1. α-tellurium dioxide in P41212, substitutional Cr impurity at the Te site: DD-RSH-CAM (remark: less sure for a partly filled d or f shell; a charge may not be stable; the host's gap may be too wide; this method missed its lab check) transition level above valence band (+2/+1) 0.25 eV
2. wurtzite GaN in P63mc, Mg on Ga's site next to Zn on Ga's site, net spin 2 μB at charge 0 and 1 μB at charge -1: HSE06 hybrid DFT (remark: depends on the cell's size) transition level above valence band (0/-1) 0.21 eV, transition level below conduction band (0/-1) 3.00 eV
3. monoclinic Al7GaN8 in Cm, substitutional Br impurity at the N site, an ordered alloy, on the 4b site with 3 Al + 1 Ga neighbours at a mean 1.90 Å: HSE06 hybrid DFT (remark: the host's gap may be too narrow) transition level above valence band (+2/+1) 4.27 eV, transition level below conduction band (+2/+1) 0.96 eV, transition level above valence band (+1/0) 4.55 eV, transition level below conduction band (+1/0) 0.68 eV
4. monoclinic gallia, substitutional Li impurity at the Ga site paired with an O vacancy, on the Ga site with 4 O neighbours at a mean 1.84 Å and the O site with 3 Ga neighbours at a mean 1.91 Å, net spin 1 μB at charge +1 and 0 μB at charge 0: DD-r2SCAN transition level above valence band (+1/0) 1.77 eV, transition level below conduction band (+1/0) 3.77 eV
5. phosphorus occupying one selenium site in a single layer of 2H-WSe2 in vacuum with both in-plane lattice constants expanded by 2%: dielectric-dependent range-separated hybrid r2SCAN (remark: such values missed their lab check) transition level above valence band (+1/0) -0.05 eV, transition level below conduction band (+1/0) 2.33 eV, transition level relative to the vacuum level (+1/0) -5.89 eV, transition level above valence band (0/-1) 0.97 eV, transition level below conduction band (0/-1) 1.32 eV, transition level relative to the vacuum level (0/-1) -4.88 eV
6. α-aluminium oxide, substitutional Zn impurity at the Al site, net spin 2 μB at charge +1 and 1 μB at charge 0: r2SCAN meta-GGA (remark: this method missed its lab check) transition level above valence band (+1/0) 0.24 eV, transition level below conduction band (+1/0) 6.91 eV
7. c-boron nitride, substitutional Se impurity at the N site: r2SCAN with HSE06 band edges + a hydrogenic model with r2SCAN's band mass (remark: the host's gap may be too narrow; this method missed its lab check) transition level above valence band (+1/0) 5.68 eV, transition level below conduction band (+1/0) 0.11 eV
8. tetragonal HfSiO4 (hafnium orthosilicate) in I41/amd, substitutional Sb impurity at the Hf site, net spin 1 μB at charge -2 and 0 μB at charge -3: DD-r2SCAN (remark: one charge is never the lowest (negative U)) transition level above valence band (-2/-3) 7.51 eV, transition level below conduction band (-2/-3) 1.07 eV
9. ceria (CeO2) in Fm-3m, Cu on Ce's site: G0W0 from r2SCAN + r2SCAN relaxation energies (remark: less sure for a partly filled d or f shell; r2SCAN misplaces the host's 4f levels; a lower state may be missing; the host's gap may be too narrow; a doubtful quasiparticle; not converged with the cell's size; not checked against measurements) transition level above valence band (-2/-3) 3.14 eV
10. monoclinic hafnium dioxide, substitutional Ba impurity at the Hf site paired with H at an interstitial site, net spin 0 μB at charge +1 and 1 μB at charge 0: HSE06 hybrid DFT (remark: one charge is never the lowest (negative U)) transition level above valence band (+1/0) 1.48 eV, transition level below conduction band (+1/0) 4.24 eV
11. cubic yttrium(III) oxide in Ia-3, substitutional vanadium impurity at the Y site, on the Y site with 6 O neighbours at a mean 2.28 Å, net spin 2 μB at charge 0 and 3 μB at charge -1: HISS (remark: this method missed its lab check) transition level above valence band (0/-1) 4.53 eV, transition level below conduction band (0/-1) 1.89 eV
12. β-silicon nitride in P63/m, substitutional P impurity at the Si site paired with a substitutional Ti impurity at the Si site, in its lowest form at each charge: HSE06 hybrid DFT (remark: not checked against measurements) transition level above valence band (0/-2) 4.39 eV, pressure coefficient of the transition level's height above the valence band (0/-2) 17 meV/GPa, pressure coefficient of the transition level's depth below the conduction band (0/-2) -3 meV/GPa